[ωB97M-V//r2SCAN+rVV10] hydroxylated α-cristobalite SiO2(101) with 4.9 single silanols per nm², reaction O-GeCl3* + Sb(SiMe3)3 → O-GeCl2(Sb(SiMe3)2)* + SiMe3Cl (ligand swap with a co-reactant; following O-H* + GeCl4 → O-GeCl3* + HCl; the grafted Ge is bonded to one O of the surface), 1.63 nm² cell (remark: not checked against measurements; that state lies past the path's highest saddle): adsorption energy before reaction (negative if bound) = -0.93 eV